strontium iridium oxide (Sr2IrO3) (space group Immm, no. 71), (100) face, 7.3-Å-thick slab | HSEsol | calculated band gap 0.00 eV